Calculated properties

r2SCAN gives Cu$_2$Sn$_2$AsBiSb$_2$ (space group C2) a volume of 28.1 Å³ per atom.

r2SCAN gives Al$_2$Os$_2$LuB (space group P4/mmm) a volume of 15.6 Å³ per atom.